Ca4 Sn3 Te7 (space group I4/mmm), H interstitial (H_{i})
functional: r2SCAN+rVV10, against HSE06's band edges
depth of the deepest CTL from the closest band edge: 0.21 eV
donor level below the CBM: 0.53 eV
acceptor ionisation energy (EA − EV): 0.21 eV
formation energy of H_i⁺ at the VBM: 1.64 eV

CdZn4Te4S (space group Imm2), interstitial H
functional: r2SCAN+rVV10, against HSE06's band edges
depth of the deepest CTL from the closest band edge: 0.94 eV
donor level below the CBM: 0.94 eV
acceptor ionisation energy (EA − EV): 1.07 eV
formation energy of H_i⁺ at the VBM: 1.03 eV

Cs2 S3 Sb2 Te1 (space group P-1), Sn substituting for Sb (Sn_{Sb})
functional: r2SCAN+rVV10, against HSE06's band edges
depth of the deepest CTL from the closest band edge: 0.91 eV
acceptor ionisation energy (EA − EV): 0.91 eV

ZnGaPS (space group Pmn21), Cu on Zn's site
functional: r2SCAN, against HSE06's band edges
depth of the deepest CTL from the closest band edge: 0.62 eV
EA − EV for Cu: 0.62 eV

Al1 Ga1 O4 Zn1 (space group Imma), Au interstitial (Au_{i})
functional: r2SCAN, against HSE06's band edges
depth of the deepest CTL from the closest band edge: 1.18 eV

As3 K1 Mg3 O12 Pd1 (space group C2/c), N substituting for O (N_{O})
functional: r2SCAN, against HSE06's band edges
depth of the deepest CTL from the closest band edge: 1.11 eV
acceptor ionisation energy (EA − EV): 1.11 eV
classical energy barrier to non-radiative capture at the defect: 0.44 eV

Be3 Hg1 Te4 (space group Pmn21), H interstitial (H_{i})
functional: r2SCAN+rVV10, against HSE06's band edges
depth of the deepest CTL from the closest band edge: 0.74 eV
donor level below the CBM: 1.12 eV
acceptor ionisation energy (EA − EV): 0.74 eV
formation energy of H_i⁺ at the VBM: 1.42 eV

Ag1 Cu1 I2 (space group I-42d), Te substituting for I (Te_{I})
functional: r2SCAN, against HSE06's band edges
depth of the deepest CTL from the closest band edge: 0.33 eV
depth of the impurity acceptor level above the top of the valence band: 0.33 eV